Calculated properties

α-cristobalite SiO2(101) with a single-silanol density of 4.9 nm⁻², reaction O-H* + SiCl4 + MeNH2 → O-SiCl3* + MeNH2·HCl (first ligand exchange), simulation cell of area 1.63 nm² by transition-state theory on r²SCAN+rVV10 (remark: this method missed its lab check on barriers) => log10(kf/s⁻¹) at 100 °C starting from the adsorbed pre-reaction complex 5.3, log10(kf/s⁻¹) at 200 °C starting from the adsorbed pre-reaction complex 6.5, log10(kf/s⁻¹) at 300 °C starting from the adsorbed pre-reaction complex 7.3, log10(kf/s⁻¹) at 400 °C starting from the adsorbed pre-reaction complex 7.9
β-Si3N4(0001) surface with 6.0 NH2 and 6.0 NH groups per nm², etch step (*N)2(*NH)SiF + HF(g) + H2O(g) → (*N)2SiF2···*NH2 + H2O(g) (HF adding across the Si-N back bond (to *NH), with H2O as the proton's relay), cell area 1.50 nm² by transition-state theory on HSE06-D3(BJ)//r²SCAN+rVV10 (remark: r2SCAN+rVV10 missed its lab check on barriers; a lower path may exist) => log10 of the rate coefficient in s⁻¹ for crossing the activation barrier from the adsorbed state, 25 °C -12.4, log10 of the rate coefficient in s⁻¹ for crossing the activation barrier from the adsorbed state, 250 °C -1.8, log10 of the rate coefficient in s⁻¹ for crossing the activation barrier from the adsorbed state, 600 °C 3.9
germanium (100) surface in the 2×1 reconstruction with one hydrogen atom at each end of every dimer, etch step (*Ge)2(*GeH)GeF + HF(g) + H2O(g) → (*Ge)2GeF2 + *GeH2 + H2O(g) (HF breaking the Ge-Ge dimer bond, with H2O as the proton's relay), in-plane cell area of 1.28 nm² by transition-state theory on rev-vdW-DF2//r²SCAN+rVV10 (remark: r2SCAN+rVV10 missed its lab check on barriers) => log₁₀[k(25 °C)/s⁻¹] for reaction from the adsorbed complex -8.2, log₁₀[k(250 °C)/s⁻¹] for reaction from the adsorbed complex 0.5, log₁₀[k(600 °C)/s⁻¹] for reaction from the adsorbed complex 5.2
amorphous Si2N2O with NH2, OH and NH surface densities of 1.7, 3.4 and 3.4 nm⁻², respectively, etch step (*NH)2(*O)SiF + HCl(g) → (*NH)2SiClF + *OH (HCl breaking the Si-O back bond), before its 1.64 Å bond breaks, the reacting Si has bonded neighbors F at 1.59 Å, O at 1.64 Å and N at 1.69 and 1.71 Å, simulation cell area 1.18 nm² by transition-state theory on r²SCAN+rVV10 (remark: this method missed its lab check on barriers; a higher saddle may lie on the way; a proton is already shared or passed in the adsorbed state; its edge-sharing tetrahedra may be unusually reactive; one patch of a glass that a learned potential made; one site of one small amorphous model; the surface is metastable, as it has a lower form) => log₁₀[k(25 °C)/s⁻¹] for reaction from the adsorbed complex -19.3, log₁₀[k(250 °C)/s⁻¹] for reaction from the adsorbed complex -5.4, log₁₀[k(600 °C)/s⁻¹] for reaction from the adsorbed complex 2.1
otherwise bare GaN(10-10) surface with one Mg in the nearest same-type top site not bonded to the site, reaction CH3* + H* → CH4(g) (recombinative desorption) at two bonded surface atoms (Ga-CH3 and N-H), surface supercell of 1.32 nm² by transition-state theory on r²SCAN+rVV10 (remark: this method missed its lab check on barriers) => log10[k(700 °C)/s⁻¹] 2.0, log10[k(900 °C)/s⁻¹] 3.9, log10[k(1100 °C)/s⁻¹] 5.3
F/H-terminated GaN(10-10) (one F per surface Ga, one H per surface N), etch step *Ga + *NH + HCl(g) + H2O(g) → *Ga-Cl + *NH-H + H2O(g) (HCl splitting its H-Cl bond over Ga and NH, with H2O as the proton's relay), in-plane cell area of 0.99 nm² by transition-state theory on r²SCAN+rVV10 (remark: not checked against measurements; a barrierless path may exist; the products lie above the transition state) => log₁₀[k(25 °C)/s⁻¹] for reaction from the adsorbed complex -17.8, log₁₀[k(250 °C)/s⁻¹] for reaction from the adsorbed complex -5.9, log₁₀[k(600 °C)/s⁻¹] for reaction from the adsorbed complex 0.4
hydroxylated monoclinic HfO2(-111) with 2.3 terminal and 2.3 bridging OH/nm², reaction Co(CO)3(NO) → Co(CO)2(NO)* + CO (neutral ligand's displacement), surface supercell of 1.31 nm² by transition-state theory on ωB97M-V//r²SCAN+rVV10 (remark: not checked against measurements; a higher saddle may lie on the way; a more strongly bound state lies off this path; its electronic state is in doubt; the products lie above the transition state) => lg(k/s⁻¹), adsorbed state → TS, at 100 °C 4.4, lg(k/s⁻¹), adsorbed state → TS, at 200 °C 6.3, lg(k/s⁻¹), adsorbed state → TS, at 300 °C 7.5, lg(k/s⁻¹), adsorbed state → TS, at 400 °C 8.4
H-precovered InN(000-1), reaction site excepted, reaction C2H5* + H* → C2H6(g) (recombinative desorption) at two neighbouring top atoms (N-C2H5 and N-H), 0.75 ML H coverage, 1.30 nm² surface cell by transition-state theory on HSE06-D3(BJ)//r²SCAN+rVV10 (remark: r2SCAN+rVV10 missed its lab check on barriers; a spin crossing wasn't calculated; its electronic state is in doubt) => log10[k(400 °C)/s⁻¹] -13.3, log10[k(550 °C)/s⁻¹] -8.0, log10[k(700 °C)/s⁻¹] -4.3
clean Ta(110), reaction Me* + H* → CH4 (ligand's removal by adsorbed hydrogen; following CH4 → Me* + H*), surface supercell of 1.23 nm² by transition-state theory on r²SCAN+rVV10 (remark: not checked against measurements) => log10[k(100 °C)/s⁻¹] -14.4, log10[k(200 °C)/s⁻¹] -8.3, log10[k(300 °C)/s⁻¹] -4.4, log10[k(400 °C)/s⁻¹] -1.6
hydroxylated anatase TiO2(001) with 4.7 terminal OH/nm², reaction O-H* + O-TiF3* → (O)2TiF2* + HF (later ligand exchange; following O-H* + TiF4 → O-TiF3* + HF; the grafted Ti is bonded to one O and one OH of the surface), surface supercell of 1.28 nm² by transition-state theory on rev-vdW-DF2//r²SCAN+rVV10 (remark: r2SCAN+rVV10 missed its lab check on barriers; the products lie above the transition state) => log10[k(100 °C)/s⁻¹] 5.9, log10[k(200 °C)/s⁻¹] 7.4, log10[k(300 °C)/s⁻¹] 8.4, log10[k(400 °C)/s⁻¹] 9.1
a-Ta2O5 with 4.7 OH/nm², reaction O-Zr(NMe2)3* + H2O → O-Zr(NMe2)2(OH)* + HNMe2 (co-reactant's ligand exchange; following O-H* + Zr(NMe2)4 → O-Zr(NMe2)3* + HNMe2; the grafted Zr is bonded to two O and one OH of the surface), surface supercell of 1.27 nm² by transition-state theory on HSE06-D3(BJ)//r²SCAN+rVV10 (remark: r2SCAN+rVV10 missed its lab check on barriers; a higher saddle may lie on the way; one patch of a glass that a learned potential made; the reference surface relaxed to a lower form; the starting fragment isn't quite the equation's) => lg(k/s⁻¹), adsorbed state → TS, at 300 °C 4.8, lg(k/s⁻¹), adsorbed state → TS, at 400 °C 5.9
TiN(111), with a full layer of NH in the places of the next N, reaction N-H* + SiCl4 → N-SiCl3* + HCl (first ligand exchange), 0.93 nm² cell by transition-state theory on rev-vdW-DF2//r²SCAN+rVV10 (remark: r2SCAN+rVV10 missed its lab check on barriers; a higher saddle may lie on the way) => lg(k/s⁻¹), adsorbed state → TS, at 300 °C 2.8, lg(k/s⁻¹), adsorbed state → TS, at 400 °C 4.1